Simulation summary

Task: estimate the r2SCAN+rVV10 result for the reaction C2H3O2* → C2H3O* + O* at a full inhibitor layer of acetic acid (bound by AcOH → C2H3O2* + ½ H2; 5.6 per nm²) on clean TiN(100) surface (cell footprint 1.78 nm²).
Answer: C-O distance at the transition state (a bond that the reaction breaks) 1.86 Å and lower bound on the transition state's imaginary frequency 317 cm-1

Task: estimate the r2SCAN+rVV10 result for the reaction O-H* + BuCHCH2 → O-(BuCHCH2·H)* (BuCHCH2 = 1-hexene) on SiOCH, modeled as methylated amorphous SiO2 with 2.8 Si-CH3 and 1.4 OH per nm² (cell footprint 1.45 nm²) (remark: one patch of a glass that a learned potential made; the slab may have a lower form).
Answer: length of the new H-C bond in the product 1.09 Å and length of the new C-O bond in the product 1.43 Å

Q: What does r2SCAN-D4//ωB97X-D3(BJ) give for ScCl(NCO)⁻ formation by electron attachment to gas-phase ScCl2(NCO) with loss of a neutral chlorine atom (remark: not checked against measurements)?
A: The thermochemical threshold energy at 0 K is 3.84 eV.

Task: estimate the LAK on r2SCAN geometries result for an O atom (bonded to 3 In and 1 Ga; 3.14 Å from the defect) at interstitial H (charge -1; as H on metal; nearest metals In at 1.8 Å, In at 2.1 Å, Ga at 3.3 Å, Zn at 3.4 Å and In at 3.6 Å) in amorphous indium gallium zinc oxide with an atomic ratio of In:Ga:Zn = 2:2:1 (remark: such values missed their lab check; a learned potential made the glass; usually not the lowest form at this charge).
Answer: quadrupole coupling C_Q of ¹⁷O 1.54 MHz